DFT results

1. Cd2Ga2S5 (space group P-3m1): LDA formation energy from the elements -0.74 eV/atom
2. CaMgYWO6 (space group Cm): r²SCAN formation energy from the elements -2.89 eV/atom
3. ordered CaSe0.25Te0.75 (space group Cmmm): WC formation energy from the elements -1.74 eV/atom
4. MgGe5 (space group P-62m): GGA-PBEsol formation energy from the elements 0.14 eV/atom
5. Nb8Ag (space group I4/mmm): HSE formation energy from the elements 0.08 eV/atom
6. Cd2MnTe3 (space group P63mc): GGA-PBEsol (remark: not the ground state) formation energy from the elements -0.21 eV/atom
7. CsRbPb2Br6 (space group Pmn21): r2SCAN-L (remark: doubtful: it includes the strain energy of another functional's geometry) formation energy from the elements -1.56 eV/atom
8. ordered GaP0.8Sb0.2 (space group Imm2): PBEsol+D3 formation energy from the elements -0.31 eV/atom
9. ordered BaI0.5Br1.5 (space group P-4m2): RPA@r2SCAN formation energy from the elements -2.54 eV/atom
10. Y2Cu3Al (space group Cm): MACE-MPA-0 (machine-learned potential) formation energy from the elements -0.34 eV/atom
11. AgAlSSe (space group I212121): r2SCAN+D3(BJ)-ATM+SOC (remark: doubtful: it includes the strain energy of another functional's geometry) formation energy from the elements -0.84 eV/atom
12. Mo6IrCu (space group Pm-3): r²SCAN (remark: doubtful: it includes the strain energy of another functional's geometry) formation energy from the elements 0.03 eV/atom